Simulation summary

surface obtained from clean α-MoO3(010) by exchanging 1.5 O/nm² for 2 Cl apiece, 1.29 nm² surface cell
functional: r2SCAN+rVV10
remark: a rebuilt layer, which a real surface needn't reach; from a provisional projection; the slab may be too thin
mean ICOHP for Cl-Mo pairs where the added Cl binds to 1 Mo: -4.62 eV
mean Cl-Mo bond order (ICOBI) for added Cl bonded to 1 Mo: 0.84